DFT results

LAK + Landauer transport run on Σ5 (430)/(100)[001] asymmetric tilt grain boundary in CsCl-type RuAl (remark: the same calculation in r2SCAN missed its lab check on pure metals' clean boundaries) finished: Sharvin-corrected specific resistance = 2.16 fΩ m², mean reflection coefficient for electrons arriving from the (430) grain = 74.8 %, mean reflection coefficient for electrons arriving from the (100) grain = 72.9 %, area-normalised Landauer conductance, G/A = 0.3411 ×10¹⁵ S/m²
rev-vdW-DF2//r2SCAN+rVV10 run on initially bare diamond(100), with symmetric dimers (2×1), after adsorbing 7.9 O per nm², reaction O(g) → O(surface), 1.01 nm² cell (remark: r2SCAN+rVV10 missed its lab check on metals; a rebuilt layer, which a real surface needn't reach; r2SCAN+rVV10's magnetism here may be an artefact) finished: average reaction energy from zero to this coverage = -5.90 eV
RPBE//r2SCAN+rVV10 run on 5-fold site of α-AlF3(01-12), reaction Al* + 3 F* + Al(CH3)3(g) → Al vacancy + AlF2(CH3)(g) + AlF(CH3)2(g) at a top Al atom (originally bonded to 5 F), 1.92 nm² surface cell (remark: r2SCAN+rVV10 missed its lab check on which materials etch) finished: overall reaction energy per atom removed = 2.81 eV
rev-vdW-DF2 run on Cl-precovered Mo(110) (5.3 × 10¹⁴ Cl cm⁻²): H2* → 2 H*, surface cell area 1.12 nm² finished: transition-state H–H bond length for the bond being broken = 1.10 Å, rigid-slab imaginary frequency at the first-order saddle point, given as a positive number = 816 1/cm, total net Bader charge of the adsorbed species in the TS geometry = -0.35 e, zero-point vibrational energy correction to the forward reaction barrier = -0.08 eV
r2SCAN+rVV10 run on clean Ru(0001), reaction MoO2Cl2 → MoOCl2* + O* (dissociative adsorption), 1.01 nm² surface cell (remark: not checked against measurements; other bonds change too) finished: product energy referenced to the separated reactants = -3.71 eV
PBEsol (partly with r2SCAN force constants) + T-matrix and Boltzmann transport run on 4H-SiC in No. 186, substitutional In on the Si site, 4H, hex. Si site, net charge -1, excl. free-carrier scattering, orientation avg. (remark: the same calculation in r2SCAN missed its lab check on dopants that give free carriers; the defect's scattering is probably a little low; from a small supercell, whose images affect the defect strongly) finished: critical defect concentration for a 10% drop in κL at 300 K = 9.8e+17 cm^-3, critical defect concentration for a 50% drop in κL at 300 K = 4.1e+19 cm^-3
ωB97M-V//ωB97X-D3(BJ) run on gas-phase dissociative ionization e⁻ + Fe(C2Me2)(CO)3 → Fe(C2Me2)(CO)2⁺ + CO + 2 e⁻, C2Me2: 2-butyne (remark: not checked against measurements; far from the other functionals) finished: thermochemical threshold at 0 K = 7.50 eV
PBE0-D3(BJ)//ωB97X-D3(BJ) run on gaseous SiH3(OCH2CF3), name: (2,2,2-trifluoroethoxy)silane (remark: not checked against measurements) finished: VIE = 10.83 eV, adiabatic IE to a weakly bound cationic complex of fragments = 10.31 eV